First-principles data

Within HSE06 hybrid DFT, a Tl dopant on an In site (next to 4 In and 2 Se) in In2Se (space group C2/m, no. 12) (on 1 of 16 sublattice sites) is found to have an electronic density of states near the Fermi level (within about 0.4 eV) of 0.112 states/eV per atom.
Ni substituting for Ru (site 3 of 3) in Ru6RhAl7 (space group P4/mmm) (8.33% Ni) was studied in r2SCAN+SOC, where its electronic density of states near the Fermi level (within about 0.4 eV) equals 0.578 states/eV per atom.
Within r2SCAN meta-GGA, a (110) film of Ta3Cr (thickness ≈ 9 Å) is found to have an electronic density of states near the Fermi level (within about 0.2 eV) of 0.964 states/eV per atom.
Pd5Ag (space group Cmmm, no. 65) was studied in DFT (PBEsol), where its theoretical E_gap equals 0.00 eV.
Within HSE06+D3, Al2Ga4Te3S3 (space group Cm) is found to have a volume of 26.3 Å³ per atom.
Within PET-OMAD-S (machine-learned potential), a Sn dopant on an In site in ScZrIn (space group P63/mmc, no. 194) (on 1 of 12 sublattice sites) is found to have a substitutional energy of -0.80 eV.
Cs2BeO2 (space group C2/m, no. 12) was studied in GW (G₀W₀@r2SCAN), where its theoretical largest energy gap near the Fermi level equals 4.056 eV and its theoretical gap between the highest occupied and lowest unoccupied levels equals 4.056 eV.
SrScAs (space group P4/nmm, no. 129) was studied in DFT (PBEsol), where its electronic density of states near the Fermi level (within about 0.2 eV) equals 0.860 states/eV per atom.
SrZrO3 (001) (space group C2/c, no. 15) (11.1 Å thin film) was studied in optB88-vdW, where its conduction band minimum below the vacuum level equals 1.50 eV.
The (010) surface of Sr2CaP4 (space group Fdd2) (8.6 Å film) was studied in SCAN, where its ionization potential (IP) equals 3.30 eV.
Within r2SCAN meta-GGA, Y substituting for Sr in SrCaHgP2 (space group Cmc21) (1 in 6) is found to have a substitutional energy of 0.76 eV.
Hf2Zr4S3 (space group P-1, no. 2) was studied in r2SCAN meta-GGA, where its enthalpy of formation equals -1.23 eV atom⁻¹.
AgCd2AlSe4 (100) (space group I-42m, no. 121) (6.0 Å thin film) was studied in HSE06 hybrid DFT, where its specific surface energy equals 0.51 J m⁻².
Within DFT-LDA, MoCoNi2Si5 (010) (space group Imm2, no. 44) (7.6 Å thin film) is found to have an electronic density of states near the Fermi level (within about 0.2 eV) of 0.505 states/eV per atom.
A neutral native S interstitial in NiSO4 (space group Cmcm, no. 63) (48 atoms per supercell, pure elements as reference) was studied in HSE06 hybrid DFT (remark: not the ground state), where its defect formation enthalpy ΔH_f equals 4.18 eV.
BiSb3Se6 (space group Cm, no. 8) was studied in r2SCAN+rVV10, where its unit-cell edge length a equals 7.034 angstrom, its lattice constant b equals 4.061 angstrom and its unit cell dimension c equals 19.54 angstrom.
A neutral Ti-on-Pd antisite (next to 10 Pd and 2 Ti) in TiPd7 (space group Fm-3m, no. 225) (32-atom simulation cell, Ti-rich chemical potentials) was studied in TM (remark: doubtful: it includes the strain energy of another functional's geometry), where its defect formation enthalpy ΔH_f equals -1.91 eV.
A neutral Sb-on-Ir antisite (site 3 of 3) in Sr2Ir4SnSb3 (space group P-4m2, no. 115) (30-atom host supercell) was studied in optB88-vdW, where its electronic density of states near the Fermi level (within about 0.4 eV) equals 0.557 states/eV per atom.
A Ga dopant on a Ti site in Ba2ZrTiO6 (space group Fm-3m, no. 225) (on 1 of 4 sublattice sites) was studied in DFT (PBEsol) (remark: doubtful), where its net spin magnetisation per cell equals 0.291 Bohr magnetons and its highest spin moment of any atom equals 0.026 Bohr magnetons.
An Ag dopant on a Sn site in LiNbO3-type ZnSnO3 (on 1 of 8 sublattice sites) was studied in r2SCAN meta-GGA, where its net spin magnetisation per cell equals 1 Bohr magnetons and its highest spin moment of any atom equals 0.394 Bohr magnetons.
A neutral B-on-P antisite in Ga3BN3P (space group P3m1) (32-atom cell, from the pure elements) was studied in DFT (PBEsol) (remark: doubtful), where its defect formation enthalpy ΔH_f equals 3.02 eV.
Ti4W4Co4Ni3Pt (space group Immm, no. 71) was studied in r2SCAN meta-GGA, where its volume equals 13.2 Å³ per atom.
Within DFT (PBEsol), the (100) surface of Hf4NbC5 (space group I4/m) (7.2 Å film) is found to have a specific surface energy of 2.73 J m⁻².
Within HSE06 hybrid DFT, a neutral Ag vacancy (site 3 of 7) in Ag14GaGe (space group Amm2, no. 38) (32-atom host supercell) is found to have an electronic density of states near the Fermi level (within about 0.4 eV) of 0.256 states/eV per atom.
Zr3RhNi2Ga3 (10-10) (space group P-62m, no. 189) (17.9 Å thin film) was studied in r2SCAN meta-GGA, where its electronic density of states near the Fermi level (within about 0.2 eV) equals 0.632 states/eV per atom.
The (110) surface of CaLaS2 (space group P4/mmm) (14.3 Å film) was studied in DFT (PBEsol), where its specific surface energy equals 0.61 J m⁻².
MgPt2Al (100) (space group I4/mmm, no. 139) (6.1 Å thin film) was studied in DFT-LDA (remark: doubtful: it includes the strain energy of another functional's geometry), where its specific surface energy equals 1.77 J m⁻².
Within HSE06 hybrid DFT, a S dopant on a N site in ZnTa2N4 (space group Fd-3m, no. 227) (on 1 of 32 sublattice sites) is found to have a theoretical largest energy gap near the Fermi level of 1.345 eV and a theoretical gap between the highest occupied and lowest unoccupied levels of 0.000 eV.
ZnInSn (110) (space group F-43m, no. 216) (13.9 Å thin film) was studied in r2SCAN+rVV10 (remark: doubtful), where its electronic density of states near the Fermi level (within about 0.2 eV) equals 0.437 states/eV per atom.
Within DFT (PBEsol), a Li dopant on a Mg site in Ba3MgO (space group Pm-3m, no. 221) (on 1 of 8 sublattice sites) is found to have a substitutional energy of 0.28 eV.
Within r2SCAN+D3(BJ), a neutral Se vacancy (next to 1 Ti and 2 Zr) in a sheet of ZrTi2Se6 (27-atom cell) is found to have a work function Φ of 5.10 eV.
Sc4CSe3 (space group I4/mmm, no. 139) was studied in r2SCAN meta-GGA, where its enthalpy of formation equals -1.55 eV atom⁻¹.